Computed values

Crystal, Symmetry, System, Functional, Remark, Result
Sr₄RhAu, "P4/mmm, tetragonal", superlattice with 1/1 periodicity, r2SCAN, -, density of states within about 0.4 eV of the Fermi level 0.391 states/eV per atom
BaAuSn, Pnma, -, HSE06, -, density of states within about 0.4 eV of the Fermi level 0.514 states/eV per atom
Zr₂CuRh, "Cmmm, orthorhombic", superlattice with 2/2 periodicity, LDA, -, density of states within about 0.4 eV of the Fermi level 0.891 states/eV per atom; largest spin moment on one atom 0.001 μB
Ba₂PtCuSb₂, "P-6m2, hexagonal", -, BLYP, -, density of states within about 0.4 eV of the Fermi level 0.438 states/eV per atom
YSiGe, "I-4m2, tetragonal", superlattice with 1/1 periodicity, PBEsol, -, density of states within about 0.4 eV of the Fermi level 0.366 states/eV per atom
RuNiPt₄, "Amm2, orthorhombic", -, r2SCAN, -, density of states within about 0.4 eV of the Fermi level 1.003 states/eV per atom; spin polarisation near the Fermi level -7.94 %; largest spin moment on one atom 1.462 μB
TaVPd, "P2₁/m, monoclinic", superlattice with 2/2 periodicity, r2SCAN, -, density of states within about 0.4 eV of the Fermi level 0.873 states/eV per atom
MnFeNi₄Si₂, "P4/mmm, tetragonal", -, HSE06, -, density of states within about 0.4 eV of the Fermi level 0.181 states/eV per atom; spin polarisation near the Fermi level 37.21 %; largest spin moment on one atom 3.846 μB
Mo3Rh, Pm-3n, -, LDA, -, density of states within about 0.4 eV of the Fermi level 1.184 states/eV per atom
PdPt₂NiSi₂, "P3m1, trigonal", -, WC, -, density of states within about 0.4 eV of the Fermi level 0.310 states/eV per atom
BaEuZn₄Si₃Ge, "Amm2, orthorhombic", superlattice with 1/1 periodicity, PBEsol, doubtful, density of states within about 0.4 eV of the Fermi level 0.519 states/eV per atom
K₂FeRuO₆, "Fm-3m, cubic", superlattice with 1/1 periodicity, BLYP, -, density of states within about 0.4 eV of the Fermi level 0.465 states/eV per atom; spin polarisation near the Fermi level -1.61 %; largest spin moment on one atom 3.339 μB
CaAuBi, "P6₃mc, hexagonal", -, optB86b-vdW, -, density of states within about 0.4 eV of the Fermi level 0.263 states/eV per atom
MnRuP4, P2/m, -, LDA, -, density of states within about 0.4 eV of the Fermi level 0.436 states/eV per atom; spin polarisation near the Fermi level -46.45 %; largest spin moment on one atom 0.961 μB
PdAg₂Se, "Cmcm, orthorhombic", -, TPSS, -, density of states within about 0.4 eV of the Fermi level 0.176 states/eV per atom
tetragonal chromium monoboride, "I4₁/amd, tetragonal", -, optB88-vdW, -, density of states within about 0.4 eV of the Fermi level 0.636 states/eV per atom